Computed values

Q: What does HSE06 give for a Gd-for-Bi substitution (Gd_Bi) in Bi2O2Se (I4/mmm) (substituted fraction x = 1/10)?
A: The calculated maximum bandgap in the neighbourhood of the Fermi energy is 1.538 eV, the calculated HOMO-LUMO gap is 1.538 eV, the net spin magnetization integrated over the cell is 7 Bohr magnetons and the largest local spin magnetic moment μ_spin is 6.951 Bohr magnetons.

Q: What does r2SCAN+SOC give for LaYSbBi (R3m)?
A: The enthalpy of formation is -1.34 eV per atom.